With r2SCAN, we obtain for ZrNb7In20 (Pmm2, No. 25) a bulk modulus B_0 of 97 GPa.
Calculations on CoZnGa (P4/nmm) with r2SCAN yield a bulk modulus B_0 of 136 GPa.
With r2SCAN+rVV10, we obtain for PbSe2O5 (P2_1/c, No. 14) a bulk modulus B_0 of 30 GPa.
With r2SCAN+D4, we obtain for Hf2TiS6 (P-3m1) a bulk modulus B_0 of 35 GPa.